DFT results

Formula, Symmetry, Case, Theory, Remark, Result
triclinic In₄Ag₄Te₃Se₅, "P1, #1", -, r²SCAN, -, heat of formation -0.46 eV per atom
monoclinic intermetallic Zr₃Zn₄In₂, "C2/m, #12", "(001)-oriented surface, 14.7 Å film", DFT-LDA, -, work function Φ 4.39 eV
β-MoGe₂, "I4/mmm, #139", "Mn incorporated on the Ge sublattice (Mn_Ge), 10% Mn", HSE, -, DOS within ~0.4 eV of EF 0.222 states/eV per atom; degree of spin polarisation around EF 49.85 %; net μ_spin per cell 3.29 μB; max. atomic spin moment ms 4.216 μB
orthorhombic Ni₅Ge (nickel germanide), "Cmmm, #65", "(100)-oriented surface, 3.5 Å film", PBEsol+DMFT, -, calculated E_gap 0.00 eV
L10 PtV, -, -, r2SCAN-L, -, DOS within ~0.4 eV of EF 0.814 states/eV per atom
tetragonal Mg₆In₂N (magnesium indium nitride), "P4/mmm, #123", "neutral missing N atom (V_N), 36-atom cell, from the pure elements", DFT-LDA, doubtful: it includes the strain energy of another functional's geometry, energy of formation 2.62 eV
Zr₃Se₄ (zirconium selenide), -, "(001)-oriented film, about 12 Å thick, with Te for the outermost Se", HSE, -, work function Φ 4.69 eV
monoclinic Ag₂SiTe₃, "Cm, #8", "Au incorporated on the Ag sublattice (Au_Ag), 1 in 12", WC, doubtful: it includes the strain energy of another functional's geometry, substitutional energy 0.37 eV
rhombohedral intermetallic Ag₂Cu₂In, "R3̄m, #166", -, PET-OMat-S (machine-learned potential), -, cell volume per atom 16.9 Å3/atom
hexagonal intermetallic Mg₅ZnGa₂, "P6₃/mmc, #194", "Au incorporated on the Mg sublattice (Au_Mg) (4-fold site), 1 in 30", r²SCAN, -, DOS within ~0.4 eV of EF 0.260 states/eV per atom
orthorhombic Ga₅ScN₆ (gallium scandium nitride), "Pmm2, #25", -, r2SCANh, -, calculated E_gap 3.09 eV
monoclinic intermetallic Pt₃AgCu₈, "C2/m, #12", "(001)-oriented surface, 6.4 Å film", HSE, doubtful, DOS within ~0.2 eV of EF 0.223 states/eV per atom
Ca2Ir3O8, R-3m, "Na substituting for Ca, 1 in 4", r²SCAN, -, cell length a 6.259 Å; c 15.08 Å; mean distance between the dopant and its 6 nearest neighbours 2.400 Å; ΔV_atom/V_atom -0.402 %
MAX-phase GaV₂C, -, "(101̄0)-oriented surface, 12.6 Å film", GGA-PBEsol, -, DOS within ~0.2 eV of EF 0.735 states/eV per atom
tetragonal CsO₄Br, "I4₁/amd, #141", "(001)-oriented surface, 7.4 Å film", HSE, -, valence band maximum below the vacuum level 8.52 eV
tetragonal intermetallic MgY₂Sn₉, "P4/mmm, #123", "Lu incorporated on the Y sublattice (Lu_Y), 1 in 4", AM05, -, DOS within ~0.4 eV of EF 0.481 states/eV per atom